Calculated properties

When substitutional Mg on the Al site paired with substitutional C on the O site in alpha-Al₂O₃ (charge 0, spin 1/2, about C1 symmetry, nucleus: Al with 6 O at 1.83 to 1.98 Å, 2.88 Å from the atom with the most spin) is calculated with PBEsol on HSE06 geometries, the atomic spin population (Voronoi partitioning) is 0.007 electrons.
When the transfer of one hydrogen atom from HCOOH* to the surface, leaving COOH*, on Rh(111) initially covered with 1.9 Cp rings/nm² (surface cell area 1.57 nm²) is calculated with r2SCAN+rVV10//rev-vdW-DF2 (remark: the same calculation in rev-vdW-DF2 missed its lab check on clean surfaces' barriers; any barrier to entering the layer is left out; the slab's lower magnetic state isn't used), the transition-state energy referenced to the vapour-phase reactant is -0.50 eV.
When substitutional W on the Al site in Al1 Ga1 Sb2 (space group No. 115) (chemically ordered alloy) is calculated with r2SCAN+rVV10 with HSE06 band edges (remark: spin-orbit coupling matters here, and is left out; less sure for a partly filled d or f shell), the (+1/0) donor level above the valence band is 0.65 eV and the (+1/0) donor level below the conduction band is 0.44 eV.
We ran r2SCAN ΔSCF on an In atom (neighbours O at 2.01, 2.04, 2.18, 2.28 and 2.31 Å; nearest metal Zn at 3.06 Å; 2.42 Å from the defect) at an O vacancy (charge +2; the missing O was bonded to 3 In and 1 Zn; nearest metals Zn at 2.1 Å, In at 2.4 Å, In at 2.5 Å, In at 2.6 Å and In at 3.1 Å) in amorphous In-Zn oxide (In:Zn = 5:1) (remark: not checked against measurements; a learned potential made the glass; without the cell's charged background, about 0.2 eV higher per unit of positive charge) and found that its core-electron binding energy shift ΔCEBE of In 3d from the In mean in the defect-free film is 0.23 eV.
When substitutional Si on the Hf site paired with substitutional Sc on the Hf site in monoclinic HfO₂ (space group No. 14) (charge state 0, total spin 1/2, approximate point group C1) is calculated with DD-PBE0 on HSE06 geometries (remark: a lower, rearranged state exists), the sum of Hf atomic spin populations is -0.02 electrons, the sum of O atomic spin populations is 1.02 electrons, the sum of Sc atomic spin populations is 0.00 electrons and the sum of Si atomic spin populations is 0.00 electrons.
We ran RPBE//rev-vdW-DF2 on cyclo-C(CH₂CH₃)CH₂CH₂CH₂CH₂ adsorbed on the Al/Ru-terminated RuAl(110) surface (remark: the same calculation in rev-vdW-DF2 missed its lab check; some starts fell apart, so it may be short-lived) and found that its formation energy ΔE_f with respect to gaseous CH₄ and H₂ is 6.93 eV.
We ran ωB97M-V/SMD//B3LYP-D4 on the Ge-Ge bond oxidation of GeH(GeH₃)₂-GeH₃ (germanium cluster model) by H₂O₂ with HCl in aqueous solution (one-step oxidation by 1 molar preassociated etchant with 3 added explicit waters) (remark: this method missed its lab check; the change with temperature is unreliable; probably too high, as this functional overestimates saddles with a long O-O bond; ωB97M-V's barriers for Ge and SiGe are far above those from measured etch rates) and found that its activation free energy at 80 °C (largest rise from the reactants or any earlier minimum) is 160.4 kJ mol⁻¹ and its log10 of the Eyring rate constant per bond (s⁻¹) at 80 °C and 1 M preassociated etchant is -10.9.
We ran CCSD(T) with measured sublimation enthalpies on the reaction Pt(acac)2(g) + 3/2 SiH4(g) → Pt(s) + 3/2 SiH3OC(CH3)(CHC(CH3)(O))(g) + 1/2 CH3C(CH2)OH(g) + 1/4 C2H4(g) + 1/2 HCHO(g) (acac: acetylacetonate) and found that its reaction enthalpy ΔH at T = 298 K is -1.46 eV.
We ran hybrid DFT (HSE06) on a substitutional B atom paired with a substitutional Al atom in C (space group No. 227) (charge +1, spin 1/2, about Cs symmetry, nucleus: C with 4 C at 1.53 to 1.54 Å, 2.37 Å from the atom with the most spin, mean of 2 alike) (remark: probably depends on the cell's size) and found that its smallest-magnitude principal component of the carbon-13 HFC tensor is 5.36 MHz, its principal ¹³C hyperfine coupling constant of intermediate magnitude is 5.50 MHz, its principal ¹³C hyperfine coupling constant of largest magnitude is 20.8 MHz and its core contribution to A_iso(¹³C) is -5.34 MHz.
We ran ωB97X-D3(BJ) on the reaction of GaH(CH₃)₂ with H₂ to form GaH₂(CH₃) and CH₄ in the gas phase and found that its R_Ga–C (reacting bond in reactant 1) is 1.97 Å, its Mayer bond order of the reacting Ga-C bond in the first reactant is 1.03, its Hirshfeld partial charge on the Ga atom of the first reactant is 0.47 e, its length of the H-H bond of the second reactant that undergoes reaction is 0.76 Å and its MBO(H–H) for the reacting bond in the second reactant is 1.00.
When the reaction Al(N(CH3)2)(Cp)* → Al(N(CH3)2)* + (Cp)* on Al/Cu-terminated η2-CuAl(001) (axes b < c < a) is calculated with optB88-vdW//rev-vdW-DF2 (remark: this method puts whole depositions too far uphill), the reaction energy relative to isolated adsorbed species, without coadsorbate interactions is -0.14 eV.
When interstitial C at the coincidence interface of C54 TiSi2(001) with N-terminated wurtzite AlN(000-1) (one solute atom per 0.79 nm², matched at 4:9 surface cells, rotated by 0.1°, AlN strained by 2.5% and 1.9%, with a the shortest axis and c the longest) is calculated with DFT-PBEsol (remark: the same calculation in r2SCAN missed its lab check; an idealized interface, with no sites tried inside the AlN; the fracture surfaces are metastable; the conductor would break within itself first; includes a transfer of charge that parted faces wouldn't have), the free-surface minus interface segregation energy per solute atom (Rice-Wang, negative = embrittling), with the solute on the AlN fracture surface is -1.77 eV.
When one triplet O2 molecule in amorphous Al3O3N (at one cell's lowest site, centred 2.18 Å from the nearest atom of the undisturbed glass, closest contact O to Al 2.16 Å) is calculated with PBE0-D3(BJ) on r2SCAN+rVV10 geometries (remark: not checked against measurements; a learned potential made the glass; the search can miss sites where the gas takes an electron or reacts; the gas is partly an ion, which semilocal DFT favours; another electronic state may be lower), the gas insertion energy E_ins (w.r.t. the free gas, negative for binding) is 1.48 eV.
When a Ga atom (neighbours O at 1.93, 1.99, 2.03 and 2.05 Å; H at 1.82 Å; nearest metal Ga at 2.97 Å; 1.67 Å from the defect) at an O vacancy holding one H (charge 0; as H on metal; the missing O was bonded to 2 Ga; nearest metals Ga at 1.7 Å, Ga at 2.1 Å, Ga at 2.7 Å, Zn at 2.8 Å and Zn at 3.1 Å) in amorphous mixed oxide of indium, gallium and zinc in the atomic proportions 1:4:1 is calculated with LAK on r2SCAN geometries (remark: not checked against measurements; a learned potential made the glass; it may ionize in a larger cell; the isotropic part lacks core polarization; this form is never the stable one in HSE06), the isotropic ⁶⁹Ga hyperfine interaction A_iso is 817 MHz, the ⁶⁹Ga principal hyperfine coupling (smallest in magnitude) is 777 MHz, the ⁶⁹Ga HFC tensor principal value of intermediate magnitude is 784 MHz and the largest-magnitude ⁶⁹Ga A-tensor principal component is 891 MHz.
When P on In's site next to a vacancy of In in zinc-blende InP (space group F-43m) (charge -1, Cs symmetry, local vibrational mode: the 3rd highest of 10 found about its light atoms) is calculated with RPBE at r2SCAN's lattice (remark: further local modes may be missing), the harmonic vibrational frequency (64-site supercell, single k-point) is 370 cm⁻¹.
When the reaction Ga(CH3)3(g) + H* → Ga(CH3)2* + CH4(g) (exchange with a surface group; the molecule's C atom bonds to the surface group's H atom, and the rest of the molecule stays on the surface) at a surface P atom on H-covered 2×2 GaP(001) surface (one H per dimer, 1.18 nm² cell) is calculated with ωB97M-V//r2SCAN+rVV10 (remark: not checked against measurements), the activation energy with respect to the adsorbed reactant is 1.23 eV, the apparent barrier referenced to separated reactants is 0.33 eV and the ΔE‡_overall, largest rise from any state to a subsequent one, desorption step included is 1.23 eV.